Relaxed structures from a DFT study of interstitial Au in MgZnO2 (Pmc21)

They can include metastable forms and reference structures, such as a clean host or a free molecule. Learned potentials proposed many of the starting structures, and made any amorphous part.

A periodic cell (AuMg16O32Zn16, charge +3), relaxed in HSE06 with forces of up to 0.26 eV/Å left:
65
Lattice="-6.5291 5.614 5.1527 -6.5291 5.614 -5.1527 -6.5291 -5.614 5.1527" pbc="T T T"
Mg -6.518 4.669 -2.601
Mg -9.74 4.679 -2.529
O -4.888 3.8 -1.97
O -8.134 3.788 -1.936
O -9.793 6.583 -1.93
Zn -8.101 3.769 0.031
Zn -4.87 3.804 -0.004
O -12.892 4.893 -0.006
Mg -9.801 6.594 0.041
Zn -11.441 9.453 0.03
Mg -9.758 0.96 0.052
Mg -6.504 1.014 0.137
Mg -3.302 0.996 0.103
Zn -11.265 3.669 0.052
Mg -13.084 6.879 0.091
O -11.422 1.854 0.592
O -8.167 1.899 0.616
O -9.765 4.728 0.621
O -6.495 4.715 0.638
O -13.063 10.373 0.583
O -4.885 1.959 0.658
O -11.375 7.577 0.658
O -6.258 -0.8 1.042
Zn -14.681 1.843 2.515
Mg -9.755 -0.945 2.612
Zn -11.463 1.824 2.579
Zn -8.338 2.015 2.557
Zn -4.8 2.067 2.599
Mg -9.851 4.631 2.587
Mg -6.541 4.689 2.594
Zn -11.493 7.55 2.647
Mg -13.038 4.689 2.727
Zn -14.656 7.539 2.661
Zn -8.465 7.253 2.753
O -8.198 -2.069 3.043
O -4.869 -2.095 3.124
Au -6.058 -0.49 3.099
O -13.09 0.917 3.149
O -14.649 3.739 3.143
O -9.828 0.943 3.213
O -11.463 3.716 3.202
O -8.197 3.856 3.2
O -4.843 3.907 3.202
O -16.195 6.458 3.245
O -6.623 1.375 3.252
O -10.017 6.421 3.3
O -13.07 6.52 3.275
Zn -8.179 -1.842 4.995
Zn -15.022 3.657 5.011
Mg -6.542 -4.611 5.125
Mg -13.075 0.885 5.075
Mg -9.828 1.036 5.169
Zn -11.262 3.819 5.153
Zn -8.159 3.819 5.172
O -8.156 -3.668 5.7
O -9.718 -0.853 5.701
O -14.601 1.941 5.824
O -11.578 1.96 5.836
O -8.24 1.957 5.837
O -16.318 4.736 5.807
O -9.746 4.755 5.837
Mg -13.181 2.955 6.969
Mg -9.724 -0.954 7.651
Zn -11.258 1.567 7.793
O -13.106 1.035 8.251

A periodic cell (AuMg16O32Zn16, charge +1), relaxed in HSE06 with forces of up to 0.39 eV/Å left:
65
Lattice="-6.5291 5.614 5.1527 -6.5291 5.614 -5.1527 -6.5291 -5.614 5.1527" pbc="T T T"
Mg -6.531 4.691 -2.615
O -4.895 3.797 -2.027
O -8.169 3.875 -1.967
O -9.731 6.569 -2.009
Mg -3.185 0.883 -0.068
Zn -4.891 3.861 -0.051
Mg -9.867 0.93 0.018
Zn -11.511 3.769 0.026
Zn -8.181 3.837 0.004
Mg -9.813 6.554 -0.008
Zn -11.432 9.391 -0.015
Mg -6.549 0.95 0.185
O -8.255 1.927 0.407
O -4.806 1.907 0.363
O -11.463 1.863 0.586
O -9.847 4.703 0.578
O -6.524 4.698 0.616
O -11.522 7.437 0.634
O -13.059 10.293 0.567
O -13.087 4.552 0.928
Mg -13.228 6.444 1.188
Zn -4.456 2.115 2.228
Mg -6.553 -1.137 2.325
O -6.686 0.796 2.296
Zn -8.305 1.928 2.411
Zn -14.602 1.853 2.535
Mg -9.78 4.631 2.536
Mg -9.751 -0.946 2.604
Mg -3.302 -0.923 2.582
Zn -11.411 1.838 2.555
Mg -6.519 4.643 2.581
Zn -11.37 7.522 2.855
Zn -14.863 7.619 2.857
Mg -13.037 4.495 2.999
O -4.83 3.8 3.119
O -9.782 6.49 3.135
O -8.137 -1.901 3.165
O -4.938 -1.86 3.155
O -13.025 0.92 3.193
O -9.776 0.92 3.186
O -14.782 3.688 3.185
O -11.312 3.672 3.204
O -8.151 3.724 3.161
O -16.39 6.523 3.23
O -13.086 6.536 3.164
Au -5.932 1.259 4.028
Mg -6.534 -4.67 5.134
Zn -14.805 3.666 5.14
Zn -8.103 -1.872 5.171
Mg -13.064 0.956 5.162
Mg -9.768 0.967 5.16
Zn -11.302 3.652 5.162
Zn -8.142 3.672 5.164
O -13.055 4.556 5.45
O -8.157 -3.773 5.718
O -9.757 -0.913 5.723
O -14.721 1.819 5.756
O -11.424 1.811 5.776
O -16.346 4.676 5.79
O -9.763 4.679 5.77
O -8.257 1.89 5.977
Mg -9.746 -0.883 7.688
Zn -14.683 1.836 7.731
Zn -11.458 1.853 7.75
O -13.074 0.893 8.329

A periodic cell (AuMg16O32Zn16, charge +3), relaxed in DD-RSH-CAM with forces of up to 0.13 eV/Å left:
65
Lattice="-6.5291 5.614 5.1527 -6.5291 5.614 -5.1527 -6.5291 -5.614 5.1527" pbc="T T T"
Mg -6.521 4.679 -2.591
Mg -9.732 4.687 -2.545
O -4.893 3.802 -1.974
O -8.14 3.792 -1.942
O -9.796 6.58 -1.93
Zn -11.267 3.669 0.043
Zn -8.109 3.771 0.029
Zn -4.871 3.805 -0.004
O -12.885 4.898 -0.044
Mg -9.811 6.583 0.036
Zn -11.45 9.453 0.029
Mg -9.757 0.955 0.051
Mg -6.502 1.018 0.142
Mg -3.302 0.988 0.095
Mg -13.079 6.871 0.075
O -11.419 1.852 0.591
O -8.167 1.894 0.614
O -9.769 4.727 0.63
O -6.5 4.72 0.633
O -11.381 7.57 0.649
O -13.065 10.377 0.594
O -4.883 1.951 0.651
O -6.259 -0.804 1.056
Zn -14.679 1.847 2.519
Mg -9.768 -0.944 2.598
Zn -11.459 1.828 2.584
Zn -8.322 2.011 2.56
Zn -4.805 2.068 2.592
Mg -9.849 4.64 2.595
Mg -6.543 4.7 2.584
Zn -11.488 7.545 2.646
Zn -8.456 7.259 2.748
Zn -14.656 7.535 2.66
Mg -13.042 4.694 2.765
O -8.211 -2.067 3.035
O -4.88 -2.091 3.121
Au -6.054 -0.505 3.095
O -14.657 3.746 3.147
O -13.088 0.923 3.163
O -9.824 0.942 3.216
O -6.616 1.351 3.248
O -11.463 3.727 3.206
O -8.195 3.86 3.192
O -4.851 3.909 3.193
O -16.197 6.461 3.248
O -10.007 6.425 3.297
O -13.069 6.521 3.284
Zn -8.184 -1.851 4.985
Zn -15.017 3.657 5.021
Mg -6.539 -4.616 5.131
Mg -13.072 0.891 5.086
Mg -9.81 1.018 5.167
Zn -11.265 3.813 5.166
Zn -8.153 3.82 5.171
O -8.156 -3.679 5.697
O -9.719 -0.858 5.713
O -14.593 1.946 5.831
O -8.227 1.948 5.827
O -11.579 1.961 5.844
O -16.329 4.735 5.799
O -9.744 4.754 5.831
Mg -13.18 2.957 6.976
Mg -9.73 -0.945 7.662
Zn -11.258 1.583 7.798
O -13.104 1.042 8.255

A periodic cell (AuMg16O32Zn16, charge +1), relaxed in DD-RSH-CAM with forces of up to 0.40 eV/Å left:
65
Lattice="-6.5291 5.614 5.1527 -6.5291 5.614 -5.1527 -6.5291 -5.614 5.1527" pbc="T T T"
Mg -6.532 4.666 -2.57
O -8.188 3.8 -1.98
O -4.895 3.807 -1.961
O -9.844 6.524 -1.987
Mg -6.555 1.114 -0.236
Mg -9.755 0.94 0.019
Mg -3.3 0.919 -0.002
Zn -8.153 3.775 0
Zn -4.929 3.758 0.018
Mg -9.78 6.591 -0.03
Zn -11.41 9.39 -0.013
Zn -11.368 3.708 0.278
Mg -13.041 6.727 0.39
O -11.422 1.813 0.55
O -8.14 1.891 0.582
O -4.938 1.852 0.574
O -13.085 4.696 0.572
O -9.776 4.736 0.57
O -6.545 4.721 0.603
O -11.323 7.545 0.622
O -13.027 10.31 0.617
Au -5.926 -1.265 1.465
Zn -11.418 1.754 2.523
Mg -9.71 4.735 2.51
Mg -9.77 -0.957 2.59
Mg -3.275 -0.93 2.569
Zn -14.712 1.782 2.579
Zn -8.112 1.874 2.599
Zn -4.975 1.851 2.61
Mg -6.534 4.679 2.558
Zn -14.793 7.559 2.564
Zn -11.317 7.573 2.582
Mg -13.078 4.672 2.774
O -11.332 3.712 2.927
O -13.056 6.665 2.898
O -14.784 3.697 2.977
O -8.154 3.778 3.143
O -4.987 -1.815 3.21
O -13.054 0.916 3.193
O -9.76 0.915 3.161
O -4.932 3.761 3.163
O -16.345 6.551 3.208
O -9.768 6.55 3.19
O -8.255 -1.88 3.397
O -6.559 1.047 3.485
Mg -6.696 -0.834 3.762
Zn -10.999 3.502 4.797
O -13.197 4.803 4.882
Zn -14.826 3.693 4.983
Mg -6.534 -4.692 5.121
Mg -9.752 0.882 5.122
Zn -8.079 3.762 5.118
Mg -13.051 0.964 5.154
Zn -8.326 -1.997 5.427
O -11.364 1.815 5.691
O -14.68 1.891 5.732
O -9.74 4.659 5.718
O -8.175 -3.874 5.761
O -9.863 -0.91 5.807
O -8.247 1.918 5.76
O -16.303 4.696 5.766
Mg -9.867 -0.925 7.739
Zn -11.434 1.835 7.719
Zn -14.675 1.938 7.746
O -13.06 0.936 8.307
